[optB88-vdW//r2SCAN+rVV10] clean (110) facet of W, tetrakis(dimethylamido)hafnium adsorbed on a full inhibitor layer of benzoic acid (bound by PhCOOH → C7H5O2* + ½ H2; 2.0 per nm²), less one molecule per cell,, 1.48 nm² of surface per supercell (remark: not checked against measurements): molecular E_ads, negative for exothermic adsorption = -1.68 eV
[r2SCAN+rVV10] bare Cu(111), tricarbonyl(trimethylenemethane)ruthenium adsorbed on a full inhibitor layer of HCOOH (bound by HCOOH → CHO2* + ½ H2; 6.7 per nm²), less one molecule per cell,, 1.48 nm² cell (remark: not checked against measurements): molecular E_ads, negative for exothermic adsorption = -0.79 eV